Computed values

Compound  Symmetry  Functional  Total magnetic moment per atom [Bohr magnetons per atom]
ScCu2TaO6  R3  MGGAC  0.02
VWO4  Pmn21  DFT (PBEsol)  0.24